Simulation summary

Calculations on Pt2Ti2Sr [I4/mmm, #139] with HSE12s yield a theoretical E_gap of 0.0 eV.

With HSE06, we obtain for AlCuNiTi [F-43m, #216] a theoretical E_gap of 0.0 eV.

With HISS+SOC, we obtain for La4SeS3Cl4 [Pm] a theoretical E_gap of 2.8 eV.

Calculations on PdNiReSe6 [P312, #149] (using the MnNiPdSe6 cell parameters) with LDA yield a theoretical E_gap of 0.0 eV.

With HSE12s, we obtain for SnZrHfTe6 [P312, #149] a theoretical E_gap of 0.0 eV.

Calculations on CuK4RbO2S [P4/mmm, #123] with DD-r²SCANH yield a theoretical E_gap of 4.3 eV.

With LDA, we obtain for Hf4RhCu [P4/mmm] a theoretical E_gap of 0.0 eV.

Calculations on Ac4N2Te3 [C2/m] with HSE06 yield a theoretical E_gap of 1.7 eV.

Calculations on Cs2TeCl4I2 [I4/m] with HSE06 yield a theoretical E_gap of 2.3 eV.

Calculations on NiCu3 [I4/mmm, #139] with HSE06 yield a theoretical E_gap of 0.0 eV. Experimentally, Cu0.75Ni0.25 (alloy, Fm-3m) has a band gap of 0 eV (metallic, no gap).

Calculations on Ga3In2BAs6 [Pmm2, #25] with PBE0+SOC yield a theoretical E_gap of 1.3 eV.

Calculations on LuY2K3Te6 [C2/m, #12] with HSE06 yield a theoretical E_gap of 2.0 eV.